Simulation summary

crystal & symmetry & functional & remark & Sc2InAl2N5–Sc2InGa2N5 mixing energy (Cm endmembers as reference) [meV/atom] \\
\hline
monoclinic ordered Sc0.4In0.2Al0.2Ga0.2N & Cm & PBE0 & doubtful: it includes the strain energy of another functional's geometry & -1.663 \\